Computed values

1. Li2MgH4 [P4122]: Boltzmann transport at a constant relaxation time (r2SCAN's bands fitted to HSE06's, with spin-orbit coupling) conductivity effective mass m*c at 600 K for a hole concentration of 10²¹ cm⁻³ 2.03 mₑ, Seebeck coefficient at 600 K and a hole concentration of 10²¹ cm⁻³ in the constant relaxation time approximation 179 uV/K, ratio of the maximum n-type power factor along the best axis to the worst-axis power factor at the same carrier concentration and 600 K 1.0, best-to-worst-axis S²σ ratio at 600 K, at the hole concentration that maximizes the best-axis S²σ 1.2, Nv*K* at 600 K for an electron density of 10²¹ cm⁻³ 2.9, Nv*K* (p = 10²¹ cm⁻³, T = 600 K) 2.8